When B on In's site in zinc-blende InP in F-43m (with the pure elements as reservoirs) is calculated with HSE06 (remark: not checked against measurements), the formation energy (E<sub>F</sub> = E<sub>g</sub>/2) is 1.75 eV, the stable charge state q at midgap E<sub>F</sub> is 0.00 e and the formation energy at the VBM for charge state 0 is 1.75 eV. We ran HSE06 on Rh<sub>In</sub> in bixbyite In<sub>2</sub>O<sub>3</sub> (Wyckoff 8a site with 6 O neighbours, mean distance 2.18 Å, chemical potentials set to the elemental phases) (remark: a hybrid suits this metal reservoir poorly; not checked against measurements) and found that its formation energy (E<sub>F</sub> = E<sub>g</sub>/2) is 1.78 eV, its stable charge state q at midgap E<sub>F</sub> is 1 e, its formation energy at the VBM for charge state +4 is -0.03 eV, its formation energy at the VBM for charge state +2 is -0.03 eV, its formation energy at the VBM for charge state +1 is 0.48 eV and its formation energy at the VBM for charge state 0 is 1.87 eV.